Task: estimate the DFT-PBEsol result for Hf₂AsTe₂ (R3̄m).
Answer: elastic shear modulus 28 GPa and Young's modulus 68 GPa

Task: estimate the DFT-r2SCAN result for LiEu₃O₄ (Pnma).
Answer: calculated density 7.69 g cm⁻³, energy above the convex hull of competing phases -19 meV per atom, cohesive energy per atom 5.39 eV/atom and electronic DOS g(E_F) 1.25 per eV per atom
Experiment gives it a density of 7.51 g/cm³ (single crystal, X-ray density).

Q: What does DFT-r2SCAN give for LiHoGe (P6̄2m) (remark: 4f moments left out)?
A: The magnetic moment is 0.00 μ_B/atom.

Q: What does r2SCAN+U give for BaDy₂NiO₅ (Immm)?
A: The formation enthalpy is -3.16 eV/atom.

Task: estimate the DD-RSH-CAM, as a correction to r2SCAN result for the (01-12) surface of MgCN2 (R-3m).
Answer: electron affinity (EA) from the DD-RSH-CAM hybrid functional 0.23 eV and E_vac − E_VBM (DD-RSH-CAM, lowest-energy surface) 7.05 eV

Q: What does DFT-r2SCAN give for the (101) surface of Rh3Pd (P4/mmm)?
A: The γ_surf is 2.30 J/m^2.

Task: estimate the r2SCAN+rVV10 result for CrTe5 (P2/m).
Answer: interlayer sliding barrier 6.65 meV/Å² and interlayer slip barrier (harder-to-shear interface if there are two) 6.65 meV/Å²

Q: What does DFT-r2SCAN give for Ta5Pd2 (I4/mmm)?
A: The volume per atom is 17.1 A^3/atom.

Task: estimate the DFT-HSE06 result for BiSc₁₅Ta₁₆O₆₄ (C2).
Answer: theoretical VBM–CBM gap 4.71 eV

Q: What does DFT-r2SCAN give for a (112̄0) slab of hexagonal close-packed lutetium?
A: The γ_surf is 1.24 J/m^2.

Q: What does DFT-r2SCAN give for the (331) surface of Ta2NbRu (Fm-3m)?
A: The γ_surf is 2.95 J/m^2.

Task: estimate the DFT-HSE06 result for Ga₅P₃Te₃ (Cc).
Answer: formation enthalpy -0.44 eV/atom

Task: estimate the the study of adsorption in HSE06 (starting from r2SCAN's structures) result for a (111) slab of MgRuB (Fddd) (remark: on one of two sides that nearly tie).
Answer: HSE06 ΔE_ads(H) -1.145 eV

Task: estimate the DFT-r2SCAN result for a Hᵢ center in Y₄C₇ (P2₁/c).
Answer: lattice volume expansion due to a single hydrogen interstitial 1.3 Å3 and net cell magnetic moment change ΔM for one added H atom 0.00 Bohr magnetons

Q: What does DFT-r2SCAN give for Ti₁₁OsB₂₄ (R3̄m)?
A: The calculated density is 5.30 g cm⁻³, the energy above the convex hull of competing phases is 55 meV per atom, the cohesive energy per atom is 6.77 eV/atom and the electronic DOS g(E_F) is 0.26 per eV per atom.

Q: What does DFT-HSE06 give for Mg₂Si₅N₈ (Pmn2₁)?
A: The theoretical VBM–CBM gap is 3.08 eV.

Q: What does DFT-r2SCAN give for Ba5Nb2O9(O2) (C2/c)?
A: The magnetic moment is 0.00 μ_B/atom.

Q: What does DFT-r2SCAN give for LuBiS3 (R3c) (remark: no self-trapped carrier was found)?
A: The self-trapping energy for holes is 0.00 eV.

Task: estimate the DFT-HSE06 result for Sc₆SeO₁₂ (R3̄).
Answer: theoretical minimum direct band gap 4.55 eV and theoretical E_g (with SOC) 4.55 eV

Q: What does DFT-r2SCAN give for MnIrO4 (Cmmm)?
A: The volume per atom is 10.1 A^3/atom.

Q: What does DFT-r2SCAN give for SrTmF₅ (C2/c)?
A: The calculated density is 6.34 g cm⁻³ and the energy above the convex hull of competing phases is 9 meV per atom.

Task: estimate the DFT-r2SCAN result for half-Heusler ScNiBi.
Answer: volume per atom 20.0 A^3/atom

Q: What does r2SCANh give for alpha-Ga4GeO8 (C2/m)?
A: The theoretical VBM–CBM gap is 4.10 eV.

Task: estimate the DFT-r2SCAN result for Pd₅AuIn₃ (P6₃/mcm).
Answer: volume per atom 17.0 A^3/atom